[optB88-vdW//rev-vdW-DF2] CH2C(C)C(CHC)CHCHCC on the (10-11) surface of ruthenium (remark: the same calculation in rev-vdW-DF2 missed its lab check): formation energy relative to CH4(g) and H2(g) = 9.36 eV
[transition-state theory on HSE06-D3(BJ)//r2SCAN+rVV10] a-SiO2 with an OH site density of 4.1 sites/nm², 2,2,6,6-tetramethyl-3,5-heptanedione (enol) adsorbed, surface cell area 1.45 nm² (remark: not checked against measurements; one patch of a glass that a learned potential made; the slab has a lower form): Arrhenius desorption activation energy of the intact molecule at 250 °C = 1.22 eV, base-10 logarithm of the rate constant for desorption of the intact molecule in s⁻¹ at 150 °C = 3.9, base-10 logarithm of the rate constant for desorption of the intact molecule in s⁻¹ at 250 °C = 6.7, base-10 logarithm of the rate constant for desorption of the intact molecule in s⁻¹ at 350 °C = 8.6, base-10 logarithm of the rate constant for desorption of the intact molecule in s⁻¹ at 450 °C = 9.9
[harmonic transition-state theory on rev-vdW-DF2] reaction Rh(acac)(cod)* → Rh(acac)* + cod* on Rh(211), acac: acetylacetonate, cod: 1,5-cyclooctadiene (remark: this method missed its lab check on barriers; only an estimate, as no saddle converged): base-10 logarithm of the forward reaction rate constant in s⁻¹ at 200 °C = 1.4, base-10 logarithm of the forward reaction rate constant in s⁻¹ at 300 °C = 3.7, base-10 logarithm of the forward reaction rate constant in s⁻¹ at 400 °C = 5.4, log10 k_b (s⁻¹ per site, unit coverages) at 300 °C = -7.6, log10 of the probability of reaction per surface impingement from the gas at 300 °C = 0.0
[HSE06 (relaxed in HSE06)] two H at a single O vacancy site in amorphous In Zn oxide with In and Zn in the atomic ratio 1:5, site-averaged, E_F at the CBM, relative to ½O2 and ½H2 (remark: a learned potential made the glass; not checked against measurements): charged-state formation energy (q = +2) = 2.26 eV, charged-state formation energy (q = 0) = 3.30 eV
[RPBE//rev-vdW-DF2] reaction Ti(C6H6)2* → Ti(cyclo[CCHCHCHCHCH])(C6H6)* + H* on Si-terminated C54-TiSi2(111) precovered with 15.4 Si per nm², supercell area of 1.82 nm² (remark: the barrier may be too high, as the path starts above the reactants' lowest state; the layer is metastable; the barrier may be too low, as DFT didn't follow the whole path): E_TS relative to the gas-phase reactant = 1.18 eV
[ωB97M-V/C-PCM//B3LYP-D4] Al–O bond cleavage in the Al silicate cluster model [Al(OH)3-OSi(OH)3]⁻ by HF2⁻ in aqueous solution, 3 additional explicit H₂O, etchant at 1 mol L⁻¹, path starting with binding of the new group at the metal center (remark: this method missed its lab check; continuum solvation is poor at so high a charge; includes the metal's uptake of water; the metal may hold too few waters; forms with a further bridge, which can be much lower, were left out): G(reactant complex) − G(separated reactants) at 25 °C = 5.9 kJ mol⁻¹, Gibbs energy of activation Δ‡G for TS1 measured from the isolated reactants (formation of the Al-F bond, 25 °C) = 36.9 kJ mol⁻¹, relative free energy ΔG of IM1 at 25 °C (bond still intact, new ligand other than water at the metal centre, separated reactants taken as zero) = -28.0 kJ mol⁻¹, G_rel(TS2) at 25 °C (Al–F bond making, isolated reactants = 0) = -2.5 kJ mol⁻¹, ΔG of the second intermediate vs. separated reactants (bond intact, new ligand other than H2O on the metal, 25 °C) = -18.2 kJ mol⁻¹, TS3 free energy vs. free reactants (Al-O bond rupture, 25 °C) = 15.8 kJ mol⁻¹
[transition-state theory on r2SCAN+rVV10 (no better than guessing on published processes)] bare Cu(111) versus amorphous HfO2 with 6.7 OH per nm², initial uptake of MoO2Cl2 after the inhibitor 3-hexyne (100 Pa; a full layer wherever it stays), precursor at 10 Pa (remark: this method missed its lab check on sticking probabilities; first steps on ideal surfaces, not a film's selectivity; one patch of a glass that a learned potential made; the limits are for a further step that takes 1 s or no time; this approach missed its lab check on selectivity; uptake on Cu(111) is rough): minimum log10 ratio of the uptake rate on Cu(111) to that on HfO2 at 400 °C = -2.2, minimum log10 ratio of the uptake rate on Cu(111) to that on HfO2 at 550 °C = -4.8, upper estimate of log10 of the uptake rate on Cu(111) relative to HfO2 at 400 °C = 0.0, upper estimate of log10 of the uptake rate on Cu(111) relative to HfO2 at 550 °C = 0.0
[r2SCAN+rVV10] anatase TiO2:Ca,F (1 Ca replacing Ti, 2 F replacing O, 8-formula-unit cell), minimum-energy configuration among those examined, no residual stress, sp. gr. P-42m, anatase parent-cell axes (a ≤ b) (remark: this method missed its lab check): soft TO mode frequency for E ∥ a = 190 cm-1, soft TO mode frequency for E ∥ b = 190 cm-1, frequency of the c-polarised soft phonon = 262 cm-1, ratio of the soft-mode dielectric strength to the ionic permittivity along a = 0.21, relative contribution of the soft mode to the lattice dielectric constant along b = 0.21, soft-mode share of the c-axis lattice permittivity = 0.15